SO2 adsorbed on silanol-terminated α-quartz SiO2(0001), 9.7 geminal Si–OH nm⁻² (not dissociated, surface concentration 0.70E14 cm-2) was studied in r²SCAN+rVV10, where its surface deformation energy equals 0.24 eV, its E_def(adsorbate) equals 0.01 eV, its adsorbate-surface interaction energy E_int at the adsorbed geometry equals -0.62 eV, its E_c^nl contribution to E_ads equals -0.15 eV, its change in zero-point energy upon adsorption equals 0.04 eV and its highest harmonic vibrational frequency of the adsorbate equals 1327 cm-1. CO2 adsorbed on H-terminated Si(100)-(2×1) with one H per dimer atom (not dissociated, surface concentration 0.85E14 cm-2) was studied in r²SCAN+rVV10 (remark: at best metastable, as a reacted form is lower in r2SCAN+rVV10), where its surface deformation energy equals 0.00 eV, its E_def(adsorbate) equals 0.00 eV, its adsorbate-surface interaction energy E_int at the adsorbed geometry equals -0.18 eV, its E_c^nl contribution to E_ads equals -0.12 eV, its change in zero-point energy upon adsorption equals 0.01 eV and its highest harmonic vibrational frequency of the adsorbate equals 2407 cm-1. Within r²SCAN+rVV10, SiH3(NEt2) adsorbed on amorphous Al2O3 with 7.2 OH per nm² (coverage 0.90 per nm², intact) (remark: one small patch, and a learned potential made the glass; the surface is metastable, as it has a lower form) is found to have a surface deformation energy of 0.75 eV, an E_def(adsorbate) of 0.37 eV, an adsorbate-surface interaction energy E_int at the adsorbed geometry of -2.32 eV and an E_c^nl contribution to E_ads of -0.51 eV. Within r²SCAN+rVV10, Hf(OtBu)4 adsorbed on hydroxylated monoclinic HfO2(-111), with 2.3 terminal OH and 2.3 bridging OH per nm² (not dissociated, surface concentration 0.57E14 cm-2) is found to have a surface deformation energy of 1.58 eV, an E_def(adsorbate) of 2.85 eV, an adsorbate-surface interaction energy E_int at the adsorbed geometry of -7.57 eV and an E_c^nl contribution to E_ads of -1.56 eV.